DFT results

r2SCAN+U run on SrMo2O2(P2O7)2 in P21/c, (001) surface, ending in O over O, P and O finished: on-site magnetic moment μ of the outermost Mo atoms = 0.41 μ_B
r2SCAN meta-GGA run on NiRh3Ga2 in P-3m1, (10-10) surface, ending in RhGa over NiRh finished: on-site magnetic moment μ of the outermost Rh atoms = 0.55 μ_B, on-site magnetic moment μ of the outermost Ni atoms = 1.05 μ_B
r2SCAN meta-GGA run on MnIrSi in Pnma, #62, (100) face, Mn termination above Ir finished: on-site magnetic moment μ of the outermost Mn atoms = 4.04 μ_B
r2SCAN+U run on SrV(AsO₄)₂ in C2/m, #12, (101) face, O termination above O and 2 O finished: on-site magnetic moment μ of the outermost V atoms = 0.78 μ_B